[GW (G0W0 from r2SCAN)] ε-bismuth oxide: calculated band-gap energy = 3.63 eV [experimental value: Bi2O3 (phase not stated): band gap = 2.8 eV (n-type electrode)]
[DFT-HSE06] Ba3Sr3As2P4 in P-62m: calculated band-gap energy = 1.06 eV